First-principles data

polar orthorhombic (Pca21) ZrO₂ with Mg on 3.12% of the cation sites and Mo on 3.12% of the cation sites, 0 GPa, Zr₃₀MgMoO₆₄ quasirandom supercell, single configuration, single domain, 1-axis on the long axis, 3-axis on the polarization vector as defined from cubic fluorite / HSE (remark: not checked against measurements) / d33 -2.4 pm/V / d31 -10.0 pm/V / d32 -2.4 pm/V / d15 -8.2 pm/V / d24 6.5 pm/V / piezoelectric strain coefficient d33,f of a laterally clamped film, along c -4.84 pm/V
zinc- and molybdenum-codoped wurtzite GaN, with 6.25% and 2.08% of cation sites occupied, respectively, single-domain, fully relaxed Ga₄₄Zn₃MoN₄₈ supercell, one special quasi-random structure / HSE (remark: the same calculation in r2SCAN+rVV10 missed its lab check) / d33 2.6 pm/V / d31 -1.4 pm/V / d15 -2.8 pm/V / piezoelectric strain coefficient d33,f of a laterally clamped film, along c 1.86 pm/V
polar orthorhombic (Pca21) ZrO₂ with Cr on 6.25% of the cation sites and compensating vacancies on 1.56% of the O sites, 0 GPa, Zr₃₀Cr₂O₆₃ quasirandom supercell, single configuration, single domain, 1-axis on the long axis, 3-axis on the polarization vector as defined from cubic fluorite / LDA (remark: not checked against measurements) / d33 -4.2 pm/V / d31 0.4 pm/V / d32 -2.5 pm/V / d15 -0.7 pm/V / d24 8.9 pm/V / piezoelectric strain coefficient d33,f of a laterally clamped film, along c -4.99 pm/V
Al₀.₈₃Sc₀.₁₇N (wurtzite), Y content 4.17% of cation sites, single-domain, fully relaxed Al₃₈Sc₈Y₂N₄₈ supercell, one special quasi-random structure / HSE (remark: the same calculation in r2SCAN+rVV10 missed its lab check) / d33 11.5 pm/V / d31 -4.5 pm/V / d15 -3.0 pm/V / piezoelectric strain coefficient d33,f of a laterally clamped film, along c 7.34 pm/V